First-principles data

HSE06 on r²SCAN geometries predicts that a Zn atom (bonded to 4 O; 2.47 Å from the defect) at an O vacancy holding one H (charge -1; as H on metal; the missing O was bonded to 1 In and 2 Zn; nearest metals Zn at 1.2 Å, In at 1.9 Å, Zn at 2.1 Å, Ga at 3.1 Å and Zn at 3.7 Å) in reduced-density amorphous InGaZnO4 (ρ = 5.53 g cm⁻³) (remark: such values missed their lab check; a learned potential made the glass; metals trap two of the electrons, and in HSE06 such forms are almost never as stable as charge +1; includes a lasting rearrangement of the glass) has a nuclear quadrupole coupling constant C_Q of ⁶⁷Zn of 35.9 MHz.